First-principles data

When Na2Ga2OSe3 [C2] is calculated with SevenNet-0 (machine-learned potential), the Hill shear modulus is 11.56 GPa, the Young's modulus E in the Hill approximation is 30.96 GPa, the Poisson's ratio (Hill) is 0.339, the polycrystalline longitudinal sound velocity is 3.478 km/s, the polycrystalline transverse sound velocity is 1.718 km/s and the elastic Debye temperature θD is 201.2 K.